DFT results

1. HCOOH* dissociation to CHOH* and O* on the Ru(0001) surface at a Cp precoverage of 1.3 nm⁻², 1.59 nm² cell: r²SCAN+rVV10//rev-vdW-DF2 (remark: the same calculation in rev-vdW-DF2 missed its lab check on clean surfaces' barriers; any barrier to entering the layer is left out) transition-state energy relative to the gas-phase reactant -0.19 eV
2. the reaction Ta(CH3)3Cl2* → Ta(CH3)2Cl2* + CH3* on Si-terminated TaSi2(10-12) precovered with 17.7 Ta per nm², 1.53 nm² cell: r²SCAN+rVV10//rev-vdW-DF2 (remark: the same calculation in rev-vdW-DF2 missed its lab check on clean surfaces' barriers; the layer has a lower arrangement that the search missed; the surface itself rearranges; the saddle is mainly another motion than the bond's breaking) transition-state energy relative to the gas-phase reactant -5.39 eV, coverage-induced shift of the transition-state energy from its clean-surface value, both relative to the gas phase -4.45 eV
3. MoBr$_4$(a) → MoBr$_3$(a) + Br(a) on Si-terminated Mo$_3$Si(110) predosed to a coverage of 7.4 Cl atoms/nm², 1.35 nm² cell: optB88-vdW//rev-vdW-DF2 (remark: the same calculation in rev-vdW-DF2 missed its lab check on clean surfaces' barriers; the layer rearranges into a higher form than its reference, and a lower one may exist; any barrier to entering the layer is left out) transition-state energy relative to the gas-phase reactant -0.66 eV
4. the reaction SiH3CH3* → SiH2CH3* + H* on Si-terminated CoSi2(111) precovered with 3.6 CO per nm², 1.12 nm² cell: r²SCAN+rVV10//rev-vdW-DF2 (remark: the same calculation in rev-vdW-DF2 missed its lab check on clean surfaces' barriers; any barrier to entering the layer is left out) transition-state energy relative to the gas-phase reactant 0.16 eV
5. CH$_3$OH* → CH$_3$O* + H* on acac-precovered Mo(110) (2.3 acac/nm²), 1.75 nm² cell, acac: acetylacetonate: RPBE//rev-vdW-DF2 (remark: the layer has a lower arrangement that the search missed; the barrier may be too high, as the path starts above the reactants' lowest state; any barrier to entering the layer is left out) transition-state energy relative to the gas-phase reactant 0.62 eV
6. reaction ScCp2Cl* → Sc(cyclo[CCHCHCHCH])CpCl* + H* on Al/Sc-terminated Al3Sc(111) precovered with 2.5 (Cp) per nm², 2.03 nm² cell: RPBE//rev-vdW-DF2 (remark: the surface itself rearranges; any barrier to entering the layer is left out) transition-state energy relative to the gas-phase reactant 2.19 eV
7. the reaction WO2Cl2* → WOCl2* + O* on Si-terminated tetragonal WSi2(112) precovered with 18.5 W per nm², 1.24 nm² cell: optB88-vdW//rev-vdW-DF2 (remark: the same calculation in rev-vdW-DF2 missed its lab check on clean surfaces' barriers; the barrier may be too high, as the path starts above the reactants' lowest state; the surface itself rearranges; the layer is metastable; only an estimate, as no saddle converged; further bonds break past the saddle) transition-state energy relative to the gas-phase reactant -6.59 eV
8. reaction CH3OH* → CH3* + OH* on Rh(211) precovered with 1.7 hfac per nm², 1.78 nm² cell, hfac: hexafluoroacetylacetonate: optB88-vdW//rev-vdW-DF2 (remark: the same calculation in rev-vdW-DF2 missed its lab check on clean surfaces' barriers; the layer has a lower arrangement that the search missed; the search may have missed a lower arrangement of the layer; any barrier to entering the layer is left out) transition-state energy relative to the gas-phase reactant 0.19 eV
9. reaction Cu(dmap)2* → Cu(CH3N(CH3)CH2C(CH3)O)(dmap)* + H* on Al/Cu-terminated θ-CuAl2(101), dmap: 1-dimethylamino-2-propoxide: RPBE//rev-vdW-DF2 (remark: the barrier may be far too high, as the path may not begin at the reactant's lowest pose; it probably has a faster way to split) transition-state energy relative to the gas-phase reactant -0.80 eV
10. reaction CO2* → CO* + O* on Si-terminated tetragonal MoSi2(112) precovered with 9.7 CO per nm², 1.24 nm² cell: rev-vdW-DF2 (remark: this method missed its lab check on clean surfaces' barriers; the layer has a lower arrangement that the search missed; the surface itself rearranges; the layer rearranges into a higher form than its reference, and a lower one may exist; may include a further rebuilding of the surface; the top lies below the separated reactants or products) transition-state energy relative to the gas-phase reactant 0.17 eV, coverage-induced shift of the transition-state energy from its clean-surface value, both relative to the gas phase 0.32 eV
11. reaction Ru(acac)2(CO)2* → Ru(acac)(CO)2* + acac* on Al-terminated RuAl(100) precovered with 2.5 CH3 per nm², 1.61 nm² cell, acac: acetylacetonate: r²SCAN+rVV10//rev-vdW-DF2 (remark: the same calculation in rev-vdW-DF2 missed its lab check on clean surfaces' barriers; any barrier to entering the layer is left out) transition-state energy relative to the gas-phase reactant -3.47 eV
12. dissociation of adsorbed SiH$_2$I$_2$ into SiHI$_2$* and H* on the Ru/Si-terminated (110) surface of CsCl-type RuSi at a Cl precoverage of 7.2 nm⁻², 0.97 nm² cell: optB88-vdW//rev-vdW-DF2 (remark: the same calculation in rev-vdW-DF2 missed its lab check on clean surfaces' barriers; the surface itself rearranges; the layer rearranges into a higher form than its reference, and a lower one may exist; any barrier to entering the layer is left out) transition-state energy relative to the gas-phase reactant 0.28 eV